DFT results

Within r²SCAN, a •N≡Si2Ga dangling bond with an added H, near the interface of Si<sub>3</sub>N<sub>4</sub> on polar-face Al<sub>0.25</sub>Ga<sub>0.75</sub>N (1.4 Å into the amorphous Si3N4 from interface 1, the metal face, (0001), of Al0.25Ga0.75N against Si3N4) (remark: one site in one model; a lower structure may be missing; not checked against measurements) is found to have a binding energy (positive if bound) relative to interstitial H 5.7 Å into the amorphous Si3N4 (Fermi level at mid-gap of Al0.25Ga0.75N) of 1.18 eV.